Calculated properties

Q: What does r2SCAN+rVV10 give for ThTl2I4Br2 [C2/m, No. 12]?
A: The average Bader charge of Tl is 0.68 e, the average Bader charge of Th is 2.30 e, the average Bader charge of I is -0.59 e and the average Bader charge of Br is -0.66 e.

Task: estimate the r2SCAN result for BiNa2AtO6 [P2_1/c, No. 14].
Answer: Bi NQCC (absolute value) 42.5 MHz, highest NQR transition frequency for Bi 6.50 MHz, Vzz at the At nucleus 3.56 ×10²¹ V/m² and asymmetry parameter of the electric field gradient at At 0.28

Task: estimate the HSE06 result for NOTT-400 (C16H8O10Sc2).
Answer: computed bandgap 4.05 eV

Q: What does r2SCAN give for ZnRh5 [P4/mmm, No. 123]?
A: The real part of the dielectric function at 633 nm is -28 and the absorptive part ε2 of the complex permittivity for 633 nm light is 31.

Q: What does r2SCAN give for Ba3BP3O12 [Ibca]?
A: The Vzz at the B nucleus is 0.36 ×10²¹ V/m², the asymmetry parameter of the electric field gradient at B is 0.85, the B NQCC (absolute value) is 0.352 MHz and the highest NQR transition frequency for B is 0.196 MHz.

Q: What does r2SCAN give for SnPd3La4 [Pmm2, No. 25]?
A: The Vzz at the Sn nucleus is -5.43 ×10²¹ V/m² and the asymmetry parameter of the electric field gradient at Sn is 0.14.

Task: estimate the r2SCAN result for Ra2MgPaO6 [Fm-3m].
Answer: average oxygen spin moment with its induced spin polarisation included 0.17 μB

Q: What does r2SCAN give for SnGaAg2Ba [P4/nmm, No. 129]?
A: The ħω_p (intraband, unscreened) is 4.43 eV, the lowest principal unscreened plasma frequency is 1.62 eV, the position of the lowest plasmon resonance is 10.40 eV, the −ε′/ε″ (633 nm) is 0.66, the solar absorptance αs (opaque) is 36 % and the daylight transmittance of a 10 nm film is 32 %.

Task: estimate the r2SCAN+U shifted to the HSE06 gap result for Fe8Ba8O21 [P1, No. 1].
Answer: refractive index in the long-wavelength limit 2.35, high-frequency dielectric constant ε∞ 5.50, optical constant n at 589 nm 2.89, double refraction at long wavelengths 0.191, birefringence at 589 nm 0.947 and E_onset (direct absorption, α = 1/μm) 1.59 eV

Task: estimate the r2SCAN result for RbCuRu2O8 [R-3].
Answer: local magnetic moment on Cu -0.42 μB and local magnetic moment on Ru 0.51 μB

Task: estimate the r2SCAN+U result for TaZr2MnO8 [C2/m, No. 12].
Answer: bulk elastic modulus 202 GPa

Q: What does r2SCAN shifted to the HSE06 gap give for PuCuSrS3 [Cmcm, No. 63]?
A: The refractive index in the long-wavelength limit is 2.59, the high-frequency dielectric constant ε∞ is 6.73, the optical constant n at 589 nm is 2.52, the double refraction at long wavelengths is 0.246, the birefringence at 589 nm is 0.746 and the E_onset (direct absorption, α = 1/μm) is 1.55 eV.